Computed values

triclinic vanadium molybdenum sulfide (VMo2S4) in P-1, No. 2, Ta dopant on a vanadium site, 1 in 4 by HSE06 -> net spin moment of the cell 0.000 μB, largest spin moment on one atom 2.462 μB
tetragonal magnesium manganese oxide (MgMn5O8) in I-4m2, No. 119, Fe dopant on a Mn site (site 1 of 2), 1 in 10 by PBEsol (remark: not the ground state) -> net spin moment of the cell 40.99 μB, largest spin moment on one atom 4.296 μB